Within transition-state theory on r2SCAN+rVV10, the reaction O-SiCl3* + OH → O-SiCl2(OH)* + Cl (ligand's substitution by a radical; following O-H* + SiCl4 → O-SiCl3* + HCl; the grafted Si is bonded to one O of the surface) on α-cristobalite SiO₂(101) surface with 4.9 single silanol groups/nm² (1.63 nm² surface cell) (remark: not checked against measurements; a barrierless path may exist; a lower path may exist) is found to have a log10 of the pseudo-first-order rate constant (s⁻¹) for reaction of a free site with the gas at 1 Torr and 100 °C of 3.5, a log10 of the pseudo-first-order rate constant (s⁻¹) for reaction of a free site with the gas at 1 Torr and 200 °C of 3.4, a log10 of the pseudo-first-order rate constant (s⁻¹) for reaction of a free site with the gas at 1 Torr and 300 °C of 3.3, a log10 of the pseudo-first-order rate constant (s⁻¹) for reaction of a free site with the gas at 1 Torr and 400 °C of 3.3 and a log10 k for the surface reaction of the adsorbed reactant (k in s⁻¹, 100 °C) of 10.2.
An ordered monolayer of the carboxylic acid C11H5F17O2 (R-COOH → RCOO* + H*, R = 1H,1H,2H,2H-perfluorodecyl, H* on a surface anion) on (001) face of bare monoclinic ZrO₂ (1-molecule cell, 3.73 molecules/nm²) was studied in rev-vdW-DF2 (remark: includes a rearrangement of the surface), where its number of gauche torsions along the tails, N_g equals 0 per cell, its average number of molecule–surface bonds equals 3 per molecule and its mean bonding distance between oxygen in the molecule and zirconium in the surface equals 2.37 Å.
A nitrogen-on-oxygen substitution in HfSiO₄ [I4₁/amd] (total magnetic moment 0 μB for q = +5 and 1 μB for q = +4, metastable configuration at q = +4) was studied in HSE (remark: it has rearranged away from the named sites; the same atoms are lower as another defect; a lower electronic state was found; an unsure charge correction; such energies were too low in their lab check), where its vertical optical emission energy, conduction band to defect, charge +5 before capture equals 4.65 eV and its vertical photoionization energy for hole emission from charge state +5 equals 2.59 eV.
N adatom on clean TiC(100) (areal density of adsorbates: 0.82 nm⁻²) was studied in r2SCAN+rVV10 (remark: a bond of the surface opens), where its surface distortion energy equals 1.94 eV, its interaction energy of adsorbate and substrate frozen in their adsorbed geometries equals -7.02 eV, its E_ads,nl (nonlocal dispersion part of the adsorption energy) equals -0.07 eV, its ΔZPVE upon adsorption equals 0.11 eV and its highest harmonic vibrational frequency of the adsorbate equals 1739 1/cm.
amorphous Nb₂O₅ with one added Ni atom (Fermi level in the centre of the gap) was studied in PBEsol on r2SCAN geometries (remark: not checked against measurements; a learned potential made the glass), where its thermodynamically stable charge state equals 2 e.
(CH₃)₂NNH₂* → CH₃N(CH₂)NH₂* + H* on acac-precovered Rh(111) (1.9 acac/nm²) (1.57 nm² cell, acac: acetylacetonate) was studied in rev-vdW-DF2 (remark: this method missed its lab check on clean surfaces' barriers; the barrier may be too high, as the path starts above the reactants' lowest state), where its reaction barrier measured from the adsorbed reactant equals 0.80 eV.
Within ωB97M-V/SMD//B3LYP-D4, the second intermediate in the aqueous cleavage of the Zr-O bond of Zr(OH)3-OZr(OH)3 (a cluster model of ZrO2) by oxalic acid (3 further explicit waters, etchant at 1 mol/L, a path on which the metal first binds the new group; at this point: with the bond whole and a new group other than water on the metal) is found to have a Wiberg bond index of the Zr–O bond to the leaving group of 0.54, an IAO charge on the central Zr atom of 1.77 e and a leaving-oxygen IAO charge of -0.81 e.
Within r²SCAN, an In atom (bonded to 6 O; 2.92 Å from the defect) at interstitial H (charge +1; as a hydroxyl; nearest metals Zn at 2.4 Å, Zn at 2.4 Å, In at 2.6 Å, Ga at 2.7 Å and In at 2.9 Å) in In-Ga-Zn oxide (amorphous, 5:1:6 metal atomic ratio) (remark: such values missed their lab check, which had only other elements; a learned potential made the glass; the sign means little, as η is near 1) is found to have a ¹¹⁵In C_Q of 129 MHz and a η (EFG) of 0.97.
gaseous SbEt (name: ethylantimony) was studied in binary-encounter-Bethe (BEB) theory on Hartree-Fock orbitals with an ωB97M-V threshold (remark: this method missed its lab check), where its total electron ionization (EI) cross-section maximum equals 10.9 Å².
An indium-on-hafnium substitution paired with a nitrogen-on-oxygen substitution in monoclinic HfO₂ [P2₁/c] (charge -1, spin 1/2, on the O site with 3 Hf at a mean 2.08 Å, about C1 symmetry, nucleus: O with 3 Hf at 2.04 to 2.14 Å, 2.81 Å from the atom with the most spin) was studied in HSE (remark: this charge is never the stable one), where its ¹⁷O principal hyperfine coupling constant (smallest in magnitude) equals -3.46 MHz, its principal component of A(¹⁷O) with the second-largest magnitude equals -3.72 MHz, its ¹⁷O principal hyperfine coupling constant (largest in magnitude) equals -18.8 MHz and its core correction A_1c to the ¹⁷O Fermi-contact hyperfine coupling equals 4.05 MHz.
Within r2SCAN+rVV10, the reaction N(g) → N(surface) on silver (111) surface, bare before adsorption, with 1.2 × 10¹⁴ N atoms/cm² adsorbed (surface unit cell of 0.86 nm²) (remark: this method missed its lab check) is found to have an integral reaction energy at this coverage, averaged from zero coverage of -1.91 eV.
Within ωB97X-D3(BJ), the transition state for gas-phase ligand exchange between SiF₄ and GeH₄ to give SiHF₃ and GeH₃F (on the S = 0 spin surface) is found to have a length of the forming Ge–F bond of 2.06 Å and a forming-bond Ge-F Mayer BO of 0.34.
Within PBEsol on rescaled r2SCAN geometries, a free-standing (0001) slab, 2.45 nm thick, of Ta₂N [P3̄m1] (15 atomic layers thick, terminated on each side by Ta 1.26 Å above the next N plane before relaxation, current in the [11̄00] direction at 300 K) (remark: not checked against measurements) is found to have a ballistic conductance per unit width at E − E_F = -0.2 eV of 20.9 G₀/nm, a ballistic conductance per unit width at E − E_F = -0.1 eV of 19.5 G₀/nm, a ballistic conductance per unit width at E − E_F = +0.1 eV of 17.1 G₀/nm and a ballistic conductance per unit width at E − E_F = +0.2 eV of 17.1 G₀/nm.
the cleavage of CH₃NC(CH₂)N* into CH₃NC(CH)N* and H* on the Al/Cu-terminated (101) surface of θ-phase CuAl₂ was studied in harmonic transition-state theory on optB88-vdW//rev-vdW-DF2 (remark: the same calculation in rev-vdW-DF2 missed its lab check on barriers), where its log10 k_fwd (s⁻¹) at 200 °C equals 3.0, its log10 k_fwd (s⁻¹) at 300 °C equals 4.8, its log10 k_fwd (s⁻¹) at 400 °C equals 6.1 and its log10 k_b (s⁻¹ per site, unit coverages) at 300 °C equals 2.9.
Within r²SCAN, an In atom (bonded to 5 O; 3.76 Å from the defect) at an O vacancy holding two H (charge +2; as one H on metal and a hydroxyl; the missing O was bonded to 4 In; nearest metals In at 1.9 Å, In at 2.4 Å, In at 2.5 Å, In at 2.9 Å and Zn at 3.5 Å) in indium zinc oxide (amorphous, 2 In per 1 Zn) (remark: not checked against measurements; a learned potential made the glass; without the cell's charged background, about 0.2 eV higher per unit of positive charge; with the core hole its sign may differ) is found to have an In 1s binding energy shift without final-state effects, relative to the In average in the defect-free film of 0.35 eV and an initial-state In 1s core-level shift (CLS) from the same atom's binding energy in the pristine structure of -0.01 eV.
Within r²SCAN, heavily doped AlAs (F-43m) with 1.56% substitution of As by Se ([Se] = 3.4×10²⁰ cm⁻³) (periodic dopants in the neutral charge state, lattice vectors of the r2SCAN-relaxed undoped host, spin-orbit effects omitted) (remark: not checked against measurements) is found to have an energy shift on doping of the lowest component of the split conduction band minimum of -0.081 eV, a spectral weight of the lowest CBM-derived level of 32 %, a doping-induced shift of the second-lowest level of the split conduction band edge of -0.003 eV and a spectral weight of the second-lowest level of the split conduction band edge of 67 %.
A C atom (bonded to 2 H, N and C; 3.3 Å above the adsorbate-free surface's top heavy atom; one of 2 alike) of intact adsorbed Ta(NtBu)(NEt2)3 on bare α-Al2O3(0001) (coverage 0.73 per nm²) was studied in r2SCAN on r2SCAN+rVV10 geometries (remark: partly dissociated, with a bond stretched by over 18%), where its ground-state partial charge on C from Bader analysis equals 0.32 e, its atoms-in-molecules (AIM) charge on C with the core vacancy present and its charge counted equals -0.78 e and its core-hole-induced increase in the adsorbate's Bader electron count (overestimates CT) equals 0.12.
Within harmonic transition-state theory on r2SCAN+rVV10//rev-vdW-DF2, the reaction Ni(cyclo[CCHCHCHCH])(NO)* → Ni(NO)* + cyclo[CCHCHCHCH]* on Ni/Si-terminated NiSi(010) (axes b < a < c) (remark: the same calculation in rev-vdW-DF2 missed its lab check on barriers; an adsorbate's ring lies on the surface, and has nearly left its metal) is found to have a log10 k_fwd (s⁻¹) at 200 °C of 11.5, a log10 k_fwd (s⁻¹) at 300 °C of 11.7 and a log10 k_fwd (s⁻¹) at 400 °C of 11.8.
a single Ta adatom on 3% biaxially tensile-strained Ti(0001) was studied in transition-state theory on RPBE (remark: not checked against measurements; functionals disagree on its spin; the prefactor is assumed, and may be tenfold off; only a scale, as the barrier is under 3 kT), where its hopping rate per path in the easiest direction at 25 °C equals 3.9e+11 s⁻¹, its hopping rate per path in the easiest direction at 100 °C equals 8.5e+11 s⁻¹, its hopping rate per path in the easiest direction at 250 °C equals 2.3e+12 s⁻¹ and its hopping rate per path in the easiest direction at 400 °C equals 4.1e+12 s⁻¹.
Within RPBE on rescaled r2SCAN geometries, the bound I–vacancy pair, with the vacancy on the Hf site, in HfN [Fm3̄m] (I adjacent to 6 N and 12 Hf, including the cost of creating the vacancy, HI as I source with H₂ as by-product, elemental reservoir for the removed Hf) (remark: not checked against measurements) is found to have a solution energy without ZPE correction of 8.42 eV and a dissolution energy with r2SCAN zero-point correction of 8.44 eV.
Within PBEsol on r2SCAN geometries, cadmium diffusing by the vacancy mechanism in Pd₂Si [P6̄2m] (Pd-site substitutional–vacancy pair, vacancy also on the Pd site) (remark: the same calculation in r2SCAN missed its lab check) is found to have an extrinsic diffusion activation energy (fixed vacancy concentration) of 1.30 eV.
In-Ga-Zn oxide (amorphous, 1:3:6 metal atomic ratio) (undefected host, quenched structure no. 7) was studied in r2SCAN ΔSCF (remark: such values missed their lab check; a learned potential made the glass), where its Δ(ΔBE) vs. crystalline In₂O₃ (mean O 1s BE minus mean In 3d BE) equals 0.38 eV, its change in the average O 1s − Ga 2p binding energy difference relative to crystalline β-Ga₂O₃ equals -0.13 eV and its Δ(ΔBE) vs. crystalline ZnO (mean O 1s BE minus mean Zn 2p BE) equals -0.24 eV.
Within HSE06-D3(BJ)//r2SCAN+rVV10 with a ωB97M-V cluster correction, the etch step (*Ge)(*GeH)2GeI + HI(g) → (*GeH)2GeI2 + *GeH (HI breaking the Ge-Ge back bond) on Ge(110), with one H on each top Ge atom (1.36 nm² cell) (remark: not checked against measurements) is found to have an E_ads = E(surface + reactant) − E(surface) − E(reactant) of -0.24 eV.
Within r²SCAN, an O atom (bonded to 1 In and 2 Ga; to 3 Ga without the defect; 1.89 Å from the defect) at an O vacancy (charge +2; the missing O was bonded to 2 In and 1 Ga; nearest metals In at 1.6 Å, Ga at 2.6 Å, In at 2.6 Å, Ga at 3.1 Å and Ga at 3.6 Å) in indium gallium oxide (amorphous, 1 In per 2 Ga) (remark: such values missed their lab check; a learned potential made the glass; includes a lasting rearrangement of the glass) is found to have a ¹⁷O quadrupole coupling C_Q (eQV_zz/h) of 7.13 MHz and a η (EFG) of 0.25.
the reaction SiHCl3* → SiHCl2* + Cl* on Si-terminated NiSi2(111) precovered with 5.2 CH2CHCH2 per nm² (1.15 nm² cell) was studied in harmonic transition-state theory on optB88-vdW//rev-vdW-DF2 (remark: the same calculation in rev-vdW-DF2 missed its lab check on clean surfaces' barriers; the surface itself rearranges; the layer has a lower arrangement that the search missed; the search may have missed a lower arrangement of the layer; the barrier may be too low, as DFT didn't follow the whole path), where its log10 k_fwd (s⁻¹) at 200 °C equals -8.8, its log10 k_fwd (s⁻¹) at 300 °C equals -5.0, its log10 k_fwd (s⁻¹) at 400 °C equals -2.4 and its log10 k_b (s⁻¹ per site, unit coverages) at 300 °C equals -2.6.
Within DD-PBE0 on HSE06 geometries, a tungsten-on-hafnium substitution paired with an oxygen self-interstitial in HfZrO₄ [Pc] (polar orthorhombic phase, Hf and Zr in alternate (001) planes, charge -2, spin 1, about C1 symmetry, nucleus: Hf with 7 O at 2.05 to 2.24 Å, 3.5 Å from the atom with the most spin) (remark: hardly checked against measurements for such a metal; the isotropic part lacks core polarization) is found to have a ¹⁷⁷Hf isotropic hyperfine parameter a_iso of 11.0 MHz and a ¹⁷⁷Hf dipolar HFC A_dip (A∥ = A_iso + 2A_dip) of 0.42 MHz.
Within HSE06 ΔSCF on r2SCAN+rVV10 geometries, an F atom (in a molecule with no bond to the surface; bonded to Cl) of intact adsorbed ClF3 on amorphous InGaZnO₄ with a surface OH density of 6.9 nm⁻² (adsorbed at an areal density of 0.86/nm²) (remark: not checked against measurements; one small patch, and a learned potential made the glass; the surface is metastable, as it has a lower form; at best metastable, as a reacted form is lower; less sure, as electrons probably drifted into a level that the hole pulls down) is found to have a ΔBE(F 1s) vs. F bonded to Cl at 1.71 Å in ClF₃(g) of -2.39 eV.
Within r2SCAN on HSE06 geometries, the beryllium–vacancy pair in C [Fd3̄m] (charge -2, spin 1, about C3v symmetry, nucleus: C with 3 C at 1.51 to 1.52 Å, with the most spin, mean of 3 alike) (remark: in a test radical the isotropic part was over 25% off the all-electron value) is found to have an isotropic ¹³C hyperfine coupling constant of 140 MHz and an axial component b of the carbon-13 hyperfine tensor (A∥ = a + 2b) of 26.7 MHz.
beryllium and silicon co-doped GaN, rocksalt phase, at 16.7% and 16.7% of the cation sites, respectively (stress-free, Ga₃₂Be₈Si₈N₄₈ SQS supercell, one configuration) was studied in HSE06 on r2SCAN+rVV10 geometries (remark: the same calculation in r2SCAN+rVV10 missed its lab check), where its total energy relative to the wurtzite structure equals 905.5 meV per formula unit.
An arsenic-on-oxygen substitution in WO₃ [P2₁/c] (4e Wyckoff site, 2 W neighbours, mean distance 1.91 Å) was studied in r2SCAN with HSE06 band edges (remark: a lower state may be missing; an unsure finite-size correction; the host's gap is unsure; this method missed its lab check), where its ε(+7/+5) − E_v equals 1.74 eV and its E_c − ε(+7/+5) equals 1.37 eV.
inward nitrogen diffusion at RuAl(100) (Al-terminated) (N coverage 5.6 nm⁻² (4 per cell), least strongly bound atom, lowest-energy adsorption site → lowest-energy subsurface site (depth ≤ 2.15 Å), others stay on the surface) was studied in RPBE + harmonic transition-state theory on rescaled rev-vdW-DF2 geometries and vibrations (remark: not checked against measurements; the saddle leads to a state with another adatom moved), where its log₁₀(k/s⁻¹) at 200 °C equals -4.3, its log₁₀(k/s⁻¹) at 300 °C equals -1.3 and its log₁₀(k/s⁻¹) at 400 °C equals 0.8.
A rhenium-on-aluminum substitution in In₃AlAs₄ [P4̄3m] (alloy with an ordered atomic arrangement) was studied in DD-RSH-CAM (remark: spin-orbit coupling matters here, and is left out; less sure for a partly filled d or f shell), where its ε(+1/0) − E_v equals 0.56 eV and its E_c − ε(+1/0) equals 0.60 eV.